Calculated properties

RhPtPd₄, slab model of the (001) surface, about 13 Å thick, orientation given in the ordered crystal's axes, with nickel in place of the outermost palladium | HSE12s (remark: doubtful) | electron work function: 4.30 eV
Y₂ZnIn, slab model of the (110) surface, thickness ≈ 10 Å, Sn substituted for the outermost In | HSE06 | electron work function: 3.69 eV
L12 UPb₃(111) surface, 10.9 Å thick film | PBEsol+SOC (remark: not the ground state; doubtful) | electron work function: 3.84 eV
Ta₃Nb₄Rh, slab model of the (110) surface, thickness ≈ 9 Å, Zr substituted for the outermost Nb | HSE06 | electron work function: 4.32 eV
TiTaW₄(100) surface [No. 65], 8.9 Å thick film | r2SCAN | electron work function: 4.76 eV
Pt₃Ag₇, slab model of the (110) surface, approximately 9 Å thick, {111} in cubic notation | PBEsol | electron work function: 4.98 eV
VP4 [C2/c], (001) surface, 8.1 Å film | r2SCAN | electron work function: 5.18 eV
SrV3O8 [C2/m], (100) surface, 12.9 Å film | PBEsol | electron work function: 5.01 eV
YbCu₂Si₂, slab model of the (100) surface, ~8 Å thick | SOGGA | electron work function: 4.17 eV
LaPd₂Au(001) surface [No. 51], 13.7 Å thick film | SOGGA | electron work function: 3.81 eV
MgSnP(101̄1) surface [No. 166], 7.6 Å thick film | PBEsol | electron work function: 4.18 eV
Sc₅GeSe₅(100) surface [No. 12], 5.7 Å thick film | PBEsol | electron work function: 3.94 eV
BaPt₂As₂(100) surface [No. 139], 6.7 Å thick film | vdW-DF3-opt2 | electron work function: 4.07 eV
niobium, slab model of the (111) surface, thickness ≈ 11 Å, W substituted for the outermost Nb | rev-vdW-DF2 | electron work function: 5.22 eV
ordered Hf₀.₆Ti₀.₄Se₂ [No. 12], 2D form, number of layers: 2 | LDA (remark: doubtful) | electron work function: 5.57 eV
TaNiGe [Pnma], (001) surface, 14.2 Å film | HSEsol | electron work function: 4.37 eV